Calculated properties

PET-OMAD-S (machine-learned potential) gives a neutral Cu interstitial in AuCu5Sn4 [P1] (30-atom cell, from the pure elements) a formation energy E_f of -0.16 eV.